Within optB88-vdW, PdAgZnAl in No. 216 is found to have a D(E) averaged from about 0.2 eV below to about 0.2 eV above EF of 0.281 states/eV per atom and an average Fermi velocity of 12.16 10⁵ m/s. Within HISS+SOC, MoPtGa in No. 65 (remark: doubtful: it relaxed to a cell whose proportions differ from the given one's by over 8%) is found to have a D(E) averaged from about 0.2 eV below to about 0.2 eV above EF of 0.250 states/eV per atom. Ir7Al3 in No. 12 ((010) biaxial strain, ε∥ = +2%, ε⊥ = 0) was studied in DFT-r2SCAN, where its D(E) averaged from about 0.2 eV below to about 0.2 eV above EF equals 0.533 states/eV per atom, its E_strained − E_unstrained equals 21.01 meV/atom and its mean in-plane normal stress in the tension-positive convention equals 11.46 GPa. Ru2Ni3Al3Si2 in Amm2 was studied in MVS, where its D(E) averaged from about 0.2 eV below to about 0.2 eV above EF equals 0.293 states/eV per atom. TiVCr in No. 74 was studied in HSEsol, where its D(E) averaged from about 0.2 eV below to about 0.2 eV above EF equals 0.575 states/eV per atom. Within r2SCAN+SOC, Ba3BiAs4 in Immm (+2.25% uniaxial strain along [001]) (remark: doubtful) is found to have a D(E) averaged from about 0.2 eV below to about 0.2 eV above EF of 0.367 states/eV per atom. EuC2 (europium dicarbide) in No. 15 was studied in rMS-RPBEl, where its D(E) averaged from about 0.2 eV below to about 0.2 eV above EF equals 1.787 states/eV per atom, its DOS spin polarization near EF equals 93.83 % and its maximum site-projected spin moment equals 6.450 Bohr magnetons. Within DFT-r2SCAN, CaPd5 in F-43m (on the lattice of SrPd5) is found to have a D(E) averaged from about 0.2 eV below to about 0.2 eV above EF of 0.686 states/eV per atom. Within rev-vdW-DF2, Sn2PtTe6 in P-3m1 is found to have a D(E) averaged from about 0.2 eV below to about 0.2 eV above EF of 0.535 states/eV per atom, an isotropic shear modulus μ (Hill approximation) of 14.43 GPa, a Young's modulus (Voigt–Reuss–Hill average) of 39.60 GPa, a C11 of 88.28 GPa, a C12 of 35.82 GPa and a C13 of 40.12 GPa. Within DFT-r2SCAN, Ba2LaCoO6 in Fm-3m (-1% biaxial strain in the (001) plane) (remark: doubtful) is found to have a D(E) averaged from about 0.2 eV below to about 0.2 eV above EF of 0.526 states/eV per atom. VMn2Si in No. 123 ((001) in-plane biaxial strain of -1.5%) was studied in WC, where its D(E) averaged from about 0.2 eV below to about 0.2 eV above EF equals 0.846 states/eV per atom, its average Fermi velocity equals 2.416 10⁵ m/s, its DOS spin polarization near EF equals -44.02 %, its maximum site-projected spin moment equals 0.477 Bohr magnetons, its magnetocrystalline anisotropy energy (positive for an easy axis) equals 0.013 meV/atom and its K_MCA (> 0 for an easy axis) equals 0.187 MJ/m³. Within HSEsol, Zr2RuGe2 in No. 127 (uniaxially strained by +0.5% along [110]) is found to have a D(E) averaged from about 0.2 eV below to about 0.2 eV above EF of 0.231 states/eV per atom, an E_strained − E_unstrained of 0.383 meV/atom and a uniaxial stress σ (positive in tension) of 1.475 GPa.